We ran DFT (r2SCAN) on tetragonal Pd2YGe2 (I4/mmm) (+1% uniaxial strain along [100], other dimensions held) and found that its lowest optical phonon at the zone centre (negative if imaginary) is 72.52 cm⁻¹. We ran DFT (PBEsol) on Mo2Ge (P4/nmm) and found that its lowest optical phonon at the zone centre (negative if imaginary) is 99.88 cm⁻¹. When rhombohedral CsSbTe2 (R3m) is calculated with DFT (r2SCAN), the lowest optical phonon at the zone centre (negative if imaginary) is 42.72 cm⁻¹. We ran DFT (r2SCAN) on Ca2Au2SeTeF2 (P4mm) and found that its lowest optical phonon at the zone centre (negative if imaginary) is -66.72 cm⁻¹. When tetragonal Ni2RhTi (I4/mmm) (at 4.5 GPa) is calculated with DFT (r2SCAN), the lowest optical phonon at the zone centre (negative if imaginary) is 172.7 cm⁻¹. When MgHg2ZnS4 (R3m) is calculated with hybrid DFT (HSE06), the lowest optical phonon at the zone centre (negative if imaginary) is 24.85 cm⁻¹. We ran DFT (PBEsol) on trigonal CuNb2CS2 (P3m1) (at 5 GPa) and found that its lowest optical phonon at the zone centre (negative if imaginary) is 102.0 cm⁻¹. When rhombohedral Sn2LiAgBr6 (R3) (on the lattice of NaLiSn2Br6) is calculated with DFT (PBEsol), the lowest optical phonon at the zone centre (negative if imaginary) is 35.70 cm⁻¹, the mean electronic relative permittivity is 5.159, the long-wavelength refractive index (mean over directions) is 2.271 and the birefringence (extraordinary less ordinary index) is -0.020. We ran hybrid DFT (HSE06) on Sr2Mg3O5 (Immm) (+0.8% uniaxial strain along [001]) and found that its lowest optical phonon at the zone centre (negative if imaginary) is -101.0 cm⁻¹. When orthorhombic Li2GeSe2Te (Imm2) (+1.5% biaxial strain in the (001) plane) is calculated with DFT (r2SCAN), the lowest optical phonon at the zone centre (negative if imaginary) is 60.66 cm⁻¹, the mean electronic relative permittivity is 5.856 and the long-wavelength refractive index (mean over directions) is 2.420. When orthorhombic ordered AlP0.5As0.5 (Pmc21) (+1% uniaxial strain along [100]) is calculated with DFT (r2SCAN), the lowest optical phonon at the zone centre (negative if imaginary) is 80.94 cm⁻¹, the mean lattice thermal conductivity at 300 K is 48.48 W/(m K) and the mean lattice thermal conductivity at 300 K with a single isotope of each element is 48.48 W/(m K). We ran DFT (PBEsol) on tetragonal NiCoLaP2 (I-4m2) (+1% biaxial strain in the (001) plane) and found that its lowest optical phonon at the zone centre (negative if imaginary) is 125.5 cm⁻¹. We ran DFT (PBEsol) on monoclinic AgBSe2 (Cc) (at 8 GPa) and found that its lowest optical phonon at the zone centre (negative if imaginary) is 49.72 cm⁻¹. When Sc3As2S (Immm) (at 15 GPa) is calculated with DFT (PBEsol), the lowest optical phonon at the zone centre (negative if imaginary) is 109.4 cm⁻¹. We ran DFT (PBEsol) on tetragonal Na3SbSe4 (I-42m) and found that its lowest optical phonon at the zone centre (negative if imaginary) is 28.46 cm⁻¹, its mean electronic relative permittivity is 4.377, its long-wavelength refractive index (mean over directions) is 2.092 and its birefringence (extraordinary less ordinary index) is 0.082. When orthorhombic CoZr2Si2 (Immm) is calculated with DFT (r2SCAN), the lowest optical phonon at the zone centre (negative if imaginary) is 157.5 cm⁻¹. When rhombohedral BiOsBa2O6 (R-3) (-0.75% uniaxial strain along [1-100]) is calculated with hybrid DFT (HSE06) (remark: not the ground state; doubtful: the cells may differ in a second way, such as a distortion that only some of them made, so their differences needn't come from the stated change), the lowest optical phonon at the zone centre (negative if imaginary) is 11.44 cm⁻¹. When BFCl2 (Cmcm) (at 1.5 GPa) is calculated with PET-OMat-S+D3(BJ) (machine-learned potential), the lowest optical phonon at the zone centre (negative if imaginary) is 37.33 cm⁻¹. When CsRbLu2O4 (P-6m2) is calculated with DFT (PBEsol), the lowest optical phonon at the zone centre (negative if imaginary) is 37.39 cm⁻¹, the mean electronic relative permittivity is 4.138, the long-wavelength refractive index (mean over directions) is 2.034 and the birefringence (extraordinary less ordinary index) is -0.081. We ran r2SCAN+D3(BJ)-ATM on orthorhombic Hf2BiNaO6 (Imm2) and found that its lowest optical phonon at the zone centre (negative if imaginary) is 29.53 cm⁻¹, its mean electronic relative permittivity is 4.845 and its long-wavelength refractive index (mean over directions) is 2.201. When cubic GaFeGe (F-43m) is calculated with hybrid DFT (HSE06), the lowest optical phonon at the zone centre (negative if imaginary) is 184.5 cm⁻¹. We ran DFT (r2SCAN) on tetragonal AlGa2InSb4 (P-42m) (-1% biaxial strain in the (001) plane) and found that its lowest optical phonon at the zone centre (negative if imaginary) is 47.83 cm⁻¹. We ran DFT (LDA) on tetragonal AlGaIn2Sb4 (I-4) and found that its lowest optical phonon at the zone centre (negative if imaginary) is 45.77 cm⁻¹. We ran HSE06+D3(BJ) on C5P4 (R3c) and found that its lowest optical phonon at the zone centre (negative if imaginary) is 35.70 cm⁻¹.